DFT results

- aluminum sulfide (R-3c, #167): GW (G₀W₀@r2SCAN) calculated band gap E$_g$ 3.87 eV; vs experiment: Al2S3 (P61): band gap = 4.1 eV
- nickel germanide (P4/nmm, #129): DFT-PBEsol calculated band gap E$_g$ 0.00 eV